Simulation summary

Crystal	System	Functional	Remark	Result
the intermediate in the aqueous cleavage of the Sn-O bond of Sn(CH3)(OH)2-OSn(OH)2CH3 (a cluster model of a tin-oxo resist) by HO2⁻ (keeping its O-O bond)	3 further explicit waters, etchant at 1 mol/L, a path on which the metal first binds the new group; at this point: with the bond whole and a new group other than water on the metal	ωB97M-V/SMD//B3LYP-D4	-	bond order (Wiberg) of the Sn–O linkage to the departing fragment 0.49; intrinsic atomic orbital partial charge on the central tin atom 1.83 e; charge of the departing O atom in the intrinsic atomic orbital basis -0.88 e
gas-phase ion-pair formation e⁻ + MnCp(CO)2(OH2) → Mn(CO)2(OH2)⁺ + Cp⁻ + e⁻	-	B2GP-PLYP-D3(BJ)//ωB97X-D3(BJ)	not checked against measurements; spin-contaminated	E$_{th}$ (thermochemical, 0 K) 8.71 eV
otherwise H-terminated Ge(110)	reaction InCl3(g) → InCl2* + Cl* (dissociative adsorption) at two bonded surface atoms (bare Ge and bare Ge), 1.36 nm² supercell	r2SCAN+rVV10	this method missed its lab check on barriers; a lower path may exist; no saddle was found; the barrier from the intact adsorbed state is unknown	E$_{act}$, measured from the start of the reaction coordinate 0.00 eV
diffusion of the pair of substitutional B and a vacancy on Si sites along the (101) twin boundary in MnP-type NiSi	-	GGA-PBEsol	not checked against measurements	energy barrier to migration along [010] 1.24 eV; energy barrier to migration along [$\bar{1}$01] 1.61 eV; lowest activation energy for migration along the boundary minus that in the bulk 0.32 eV; migration barrier in the easiest direction minus the bulk's, plus the segregation energy 0.26 eV
perovskite SrHfO$_{3}$ with 1 Bi and 1 K for Sr per 8 formula units	most stable configuration found, stress-free, Pm symmetry	GGA-PBEsol	not checked against measurements	softest optical mode frequency at Γ (40 atoms per cell, LO-TO splitting not included) 38 cm⁻¹; max. optical phonon freq. at Γ (40-atom cell, no NAC) 810 cm⁻¹
Ru(0001) (clean surface)	W atom (bonded to 4 N, and to Ru of the surface) of intact adsorbed W(NtBu)2(NMe2)2, areal coverage of 0.63 per square nanometer	PBEsol ΔSCF on r2SCAN+rVV10 geometries	not checked against measurements; partly dissociated, with a bond stretched by over 18%; at best metastable, as a reacted form is lower; less sure for a transition metal in a compound	core-level W 4f7/2 binding-energy shift (relative to W bonded to 4 N in gaseous W(NtBu)2(NMe2)2, after adding the adsorbate-free surface's work function) -0.53 eV
clean InP(110) surface	etch step SF6(g) → 2 F (each on 1 In) + SF4 (near the surface, with no covalent bond to it) (SF6 breaking its S-F bond), 1.47 nm² supercell	rev-vdW-DF2//r2SCAN+rVV10	not checked against measurements	adsorption energy of the unreacted molecule (negative = exothermic) -0.22 eV
polar o-Hf$_{0.25}$Zr$_{0.75}$O$_{2}$ with 12.5% of the cations replaced by Al and 3.12% of the O sites left vacant as compensation	zero stress, single Zr$_{21}$Hf$_{7}$Al$_{4}$O$_{62}$ SQS, single domain, axis 1 ∥ long axis, axis 3 ∥ P (fluorite reference)	GGA-PBEsol	not checked against measurements; a more distorted form of the stress-free polar phase is lower; functionals disagree widely	e33 piezoelectric coefficient -3.06 C m⁻²